Simulation summary

orthorhombic Ag2SSe2Sn (Cmc21), +2.25% shear deformation between [010] and [100] by PBEsol -> total energy per atom referenced to zero strain 0.497 meV atom⁻¹, tangential stress 0.277 GPa